polar orthorhombic (Pca21) Hf0.5Zr0.5O2 with Sc on 6.25% of the cation sites and compensating vacancies on 1.56% of the O sites, clamped to the polar phase's (111) plane at 0% biaxial strain, in its own lowest orientation, one quasi-random Hf15Zr15Sc2O63 cell; r2SCAN+rVV10; average Bader charge of Sc 2.12 e; average Bader charge of Hf 2.73 e; average Bader charge of Zr 2.69 e; average Bader charge of O -1.36 e
scandium-doped ZrO₂ in the polar Pca2_1 phase, Sc on 6.25% of cation sites with compensating V_O on 1.56% of O sites, film orientation (001), -3% biaxial strain, Zr₃₀Sc₂O₆₃ simulation cell, one quasi-random structure; r2SCAN+rVV10; average Bader charge of Sc 2.10 e; average Bader charge of Zr 2.68 e; average Bader charge of O -1.34 e
tetragonal (P42/nmc) Hf0.5Zr0.5O2 with Sc on 12.5% of the cation sites and compensating vacancies on 3.12% of the O sites, clamped to the polar phase's (111) plane at 0% biaxial strain, in its own lowest orientation, one quasi-random Hf14Zr14Sc4O62 cell; r2SCAN+rVV10; average Bader charge of Sc 2.12 e; average Bader charge of Hf 2.74 e; average Bader charge of Zr 2.69 e; average Bader charge of O -1.36 e
Sc- and Ta-codoped o-HfO₂ (Pca2₁), Sc at 6.25% and Ta at 6.25% of the cation sublattice, cell and ions relaxed to zero stress, single Hf₂₈Sc₂Ta₂O₆₄ SQS cell; r2SCAN+rVV10; average Bader charge of Sc 2.13 e; average Bader charge of Hf 2.73 e; average Bader charge of Ta 3.04 e; average Bader charge of O -1.36 e